DFT results

Migration of the iridium interstitial in cubic NiSi2 (space group #225) was studied in PBEsol on r2SCAN geometries (remark: not checked against measurements), where its activation energy for migration in three dimensions equals 3.25 eV and its solution energy at the highest saddle point, relative to bulk Ir equals 3.36 eV.
Within optB86b-vdW on r2SCAN geometries, Be migration by the interstitial mechanism in NiSi (space group Pnma) (axes b < a < c) (remark: not checked against measurements) is found to have an energy barrier for migration parallel to [010] of 1.59 eV, an Em in the (100) plane of 1.78 eV, an activation energy for migration in three dimensions of 1.78 eV and a solution energy at the highest saddle point, relative to bulk Be of 2.62 eV.
Within optB86b-vdW on r2SCAN geometries, vacancy-mediated migration of gold in tetragonal N2TaTi (space group #141) (ordered-alloy cell, substitutional defect at N as a complex with a N monovacancy) (remark: not checked against measurements; activation energies built on it missed their lab check) is found to have an energy barrier for migration parallel to [010] of 2.91 eV, an upper bound on the 3D migration barrier of 2.97 eV and a highest saddle-point energy for solute jumps, relative to the most stable solute–vacancy pair of 2.34 eV.
Within optB86b-vdW on r2SCAN geometries, migration of the gallium interstitial in cubic Mo3Si (space group #223) (remark: not checked against measurements) is found to have an activation energy for migration in three dimensions of 1.15 eV and a solution energy at the highest saddle point, relative to bulk Ga of 7.11 eV.
Within RPBE on r2SCAN geometries, Cr migration by the vacancy mechanism in RuTi (space group Pm-3m) (on Ti's site, paired with a vacancy of Ti) (remark: not checked against measurements; an upper bound; activation energies built on it missed their lab check) is found to have an activation energy for migration in three dimensions of 2.48 eV and a highest saddle-point energy for solute jumps, relative to the most stable solute–vacancy pair of 2.43 eV.
Vacancy-mediated migration of germanium in tetragonal Si2W (space group #139) (substituting for Si, as a complex with a vacant Si site) was studied in optB86b-vdW on r2SCAN geometries (remark: not checked against measurements; activation energies built on it missed their lab check), where its Em in the (001) plane equals 0.73 eV, its upper bound on the 3D migration barrier equals 1.24 eV and its highest saddle-point energy for solute jumps, relative to the most stable solute–vacancy pair equals 0.49 eV.
Within DFT (r2SCAN), vacancy-mediated migration of osmium in cubic HfN (space group #225) (substituting for Hf, as a complex with a vacant Hf site) (remark: not checked against measurements; activation energies built on it missed their lab check) is found to have an activation energy for migration in three dimensions of 2.58 eV and a highest saddle-point energy for solute jumps, relative to the most stable solute–vacancy pair of 2.58 eV.
Vacancy-mediated migration of beryllium in trigonal NV2 (space group #162) (V-site substitutional–vacancy pair, vacancy also on the V site) was studied in RPBE on r2SCAN geometries (remark: not checked against measurements; a structure wasn't relaxed in its final electronic state; activation energies built on it missed their lab check), where its energy barrier for migration parallel to [001] equals 2.48 eV, its upper bound on the 3D migration barrier equals 2.48 eV and its highest saddle-point energy for solute jumps, relative to the most stable solute–vacancy pair equals 1.05 eV.